First-principles data

bare Co(0001), surface Co atom (bonded to 9 Co, and to Cl and Hf of the adsorbate; 0.1 Å above the adsorbate-free surface's top heavy atom; one of 2 alike) beside intact adsorbed HfCl4, coverage 1.19 per nm² by PBEsol ΔSCF on r²SCAN+rVV10 geometries (remark: its lab check passed, but had no case like this; its calibration, in a metal, may not carry over; about the mean of a spin-split line) → Co 2p3/2 XPS peak position on a Fermi-referenced binding-energy scale calibrated with one measured line 778.17 eV